Computed values

* trigonal CaMnZnF₆ in #149: MACE-MPA-0 (machine-learned potential) shear modulus (Hill average) 31.06 GPa, Young's modulus (Hill average) 81.75 GPa, elastic constant C11 125.8 GPa, elastic constant C12 65.04 GPa, elastic constant C13 57.21 GPa, elastic constant C33 79.91 GPa
* rhombohedral Cs₄MgAs₂ in #166: SevenNet-0 (machine-learned potential) shear modulus (Hill average) 3.69 GPa, Young's modulus (Hill average) 9.64 GPa, elastic constant C11 13.35 GPa, elastic constant C12 5.82 GPa, elastic constant C13 5.17 GPa, elastic constant C33 16.25 GPa